Compound; Case; Functional; Remark; Result
amorphous InGaZnO₄ quenched at 270 K/ps; O atom (neighbours Ga at 1.91 Å (which has 4 O), In at 2.17 Å (6 O), In at 2.20 Å (5 O), In at 2.27 Å (6 O)), no defects, quench #6, broadening = 1 eV, energy calibrated to expt. ZnO peak; r²SCAN with half a core hole; "such values missed their lab check; a learned potential made the glass"; "onset of the O K-edge absorption (where the cross-section reaches 0.25 Mb) 531.87 eV; centroid of the O K-edge absorption (over 528 to 548 eV) 538.66 eV; peak energy of the O K-edge absorption (1st of 3 peaks) 534.0 eV; peak energy of the O K-edge absorption (2nd of 3 peaks) 538.6 eV; peak energy of the O K-edge absorption (3rd of 3 peaks) 540.8 eV"
amorphous 2:1:3 indium-gallium-zinc oxide; "O atom (of a hydroxyl; neighbours In at 2.12 Å (which has 5 O), Zn at 2.24 Å (5 O), In at 2.28 Å (6 O); H at 1.009 Å; 1.01 Å from the defect) at interstitial H (charge +1; as a hydroxyl; nearest metals Zn at 2.5 Å, In at 2.7 Å, In at 2.7 Å, In at 2.7 Å and Zn at 2.9 Å), broadened by 1 eV, energy scale aligned to the experimental peak of ZnO"; r²SCAN with a full core hole; "such values missed their lab check; a learned potential made the glass; includes a lasting rearrangement of the glass"; "onset of the O K-edge absorption (where the cross-section reaches 0.25 Mb) 532.92 eV; centroid of the O K-edge absorption (over 528 to 548 eV) 539.27 eV; peak energy of the O K-edge absorption (1st of 2 peaks) 535.4 eV; peak energy of the O K-edge absorption (2nd of 2 peaks) 539.6 eV"
amorphous In-Zn mixed oxide with a molar In-to-Zn ratio of 1:5; O atom (neighbours Zn at 1.98 Å (which has 4 O), Zn at 1.98 Å (4 O), In at 2.18 Å (6 O), In at 2.18 Å (6 O)), no defects, quench #3, broadening = 1 eV, energy calibrated to expt. ZnO peak; LAK with a full core hole on r²SCAN geometries; "such values missed their lab check; a learned potential made the glass"; "onset of the O K-edge absorption (where the cross-section reaches 0.25 Mb) 531.98 eV; centroid of the O K-edge absorption (over 528 to 548 eV) 538.56 eV; peak energy of the O K-edge absorption (1st of 3 peaks) 533.6 eV; peak energy of the O K-edge absorption (2nd of 3 peaks) 537.3 eV; peak energy of the O K-edge absorption (3rd of 3 peaks) 539.7 eV"
amorphous In-Zn oxide (In:Zn = 2:1); O atom (neighbours In at 2.09 Å (which has 5 O), In at 2.17 Å (5 O), In at 2.19 Å (6 O), In at 2.35 Å (6 O)), defect-free, quenched sample 7, 1 eV broadening, energy scale calibrated to ZnO's measured peak; LAK with a full core hole on r²SCAN geometries; "such values missed their lab check; a learned potential made the glass"; "onset of the O K-edge absorption (where the cross-section reaches 0.25 Mb) 531.61 eV; centroid of the O K-edge absorption (over 528 to 548 eV) 538.37 eV; peak energy of the O K-edge absorption (1st of 3 peaks) 533.4 eV; peak energy of the O K-edge absorption (2nd of 3 peaks) 536.3 eV; peak energy of the O K-edge absorption (3rd of 3 peaks) 538.4 eV"